Simulation summary

We ran PET-OMat-S (machine-learned potential) on cobalt platinum silicide (CoPt3Si4) (Pm, no. 6) and found that its lowest optical phonon at the zone centre (negative if imaginary) is 50.93 cm⁻¹.
When ordered In0.5Sc0.5As2N3 (P3m1, no. 156) is calculated with GGA-PBEsol, the density of states within about 0.4 eV of the Fermi level is 0.153 states/eV per atom.
When tungstia (WO3) (Cmcm, no. 63) is calculated with GGA-PBE, the lattice constant a is 5.520 Å, the lattice constant b is 5.554 Å, the lattice constant c is 7.492 Å, the density is 6.703 g/cm³, the mean distance to the nearest neighbour is 1.811 Å and the longest distance from O to its first shell of neighbours is 1.905 Å. Experiment gives WO3 (P21/c) a density of 7.16 g/cm³ (crystalline, approximate).
We ran GGA-PBE on ZrGe3O8 (P2/m) and found that its volume is 10.6 Å³ per atom.